Calculated properties

transition-state theory on optB88-vdW//r²SCAN+rVV10 (no better than guessing on published processes) gives the initial uptake of tetrakis(dimethylamido)hafnium after the inhibitor hexamethyldisilazane (100 Pa; a layer with a one-molecule gap in each cell wherever it stays) on bare W(110) versus amorphous HfO2 with 6.7 OH per nm² (precursor at 10 Pa) (remark: r2SCAN+rVV10 missed its lab check on sticking probabilities; first steps on ideal surfaces, not a film's selectivity; one patch of a glass that a learned potential made; this approach missed its lab check on selectivity) a log10 of the uptake rate on W(110) over that on HfO2 (150 °C) of 0.0 and a log10 of the uptake rate on W(110) over that on HfO2 (250 °C) of -1.0.